clean β2(2×4) reconstruction of GaAs(001), reaction AsH2C(CH3)3(g) → AsHC(CH3)3* + H* (dissociative adsorption) at the two atoms of one dimer (bare As and bare As), top-layer dimer, 2.55 nm² cell
functional: rev-vdW-DF2//r2SCAN+rVV10
remark: not checked against measurements; the adsorbed state is at another site
precursor-state adsorption energy before reaction (negative = bound): -0.93 eV

fluorinated α-Al₂O₃(0001) (5.1 terminal + 5.1 bridging F nm⁻²), recoil ejection of AlF2 from the surface, 14.82 eV recoil along the outward surface normal applied to AlF₂ as a unit, bridging ligands included, 2 Al-O and 2 F-Al surface bonds, Al 1.61 Å beneath the topmost atom, 1.37 nm² supercell, T = 0 K, single MD trajectory
functional: r2SCAN molecular dynamics
restoring force on the AlF₂ group at t = 91.7 fs: 0.49 eV/Å

substitutional Te on the Se sublattice next to an adjacent V_Se in the same Se sublayer of unsupported monolayer 2H-WSe₂
functional: dielectric-dependent range-separated hybrid r2SCAN
equilibrium charge state at midgap: 0.00 e
most positive thermodynamically stable charge: 0.00 e
most negative thermodynamically stable charge: -1 e

monoclinic Ga₂O₃, Pd dopant on a Ga site, 6-fold O-coordinated Ga site, mean distance 2.00 Å, total magnetic moment 0 μB for q = +1 and 1 μB for q = 0
functional: HSE06
(1+/0) CTL above the VBM: 2.42 eV
(1+/0) CTL below the CBM: 1.79 eV

amorphous indium gallium zinc oxide with an atomic ratio of In:Ga:Zn = 1:1:2, O atom (bonded to 1 In, 1 Ga and 1 Zn; 2.82 Å from the defect) at an O vacancy holding one H (charge +1; as H on metal; the missing O was bonded to 1 Ga and 3 Zn; nearest metals Zn at 1.8 Å, Zn at 1.8 Å, Zn at 2.2 Å, Ga at 2.7 Å and Zn at 3.3 Å)
functional: r2SCAN
remark: such values missed their lab check; a learned potential made the glass
nuclear quadrupole coupling constant C_Q of ¹⁷O: 3.86 MHz
electric field gradient asymmetry parameter: 0.53

tetragonal TiSrO₃, Ir dopant on a Ti site, charge +1, spin 1, about C1 symmetry, nucleus: Ir with 6 O at 1.88 to 1.98 Å, part of the defect and with the most spin
functional: DD-PBE0 on HSE06 geometries
remark: transition-metal guests' couplings missed their lab check; much of the isotropic part may be the PAW potential's error; the PAW potential made test molecules' isotropic parts too large; some of the distortion may be the host's own; the orbital term is left out, and may be large; the isotropic part lacks core polarization
isotropic hyperfine constant a_iso of iridium-193: -74.2 MHz

cubic Y₂O₃ (Ia-3, no. 206), V_Y-mediated Sc_Y diffusion, path: the lowest for long-range travel, charge -3
functional: HSE06
remark: a rival form or path lies close; not checked against measurements
migration volume (positive if pressure raises the barrier): 10.7 Å³
strain derivative of the migration barrier for biaxial strain in the (001) plane (tensile positive), minimum over orientations: -195 meV/%
dE_m/dε for in-plane biaxial strain, (001) plane (ε > 0 in tension, max. over orientations): 10 meV/%
(∂Em/∂ε)_min over orientations, uniaxial stress along [110], tension positive: -107 meV/%
(∂Em/∂ε)_max over orientations, uniaxial stress along [110], tension positive: 47 meV/%

Y₁ on bare anatase TiO₂(101)
functional: r2SCAN+rVV10
remark: this method missed its lab check on barriers; a lower site may have been missed; the adatom is metastable, as it's lower once it enters or rearranges the surface; it may sink or react before it hops; the saddle lies beneath the surface
hopping diffusion barrier along the second easiest direction: 3.010 eV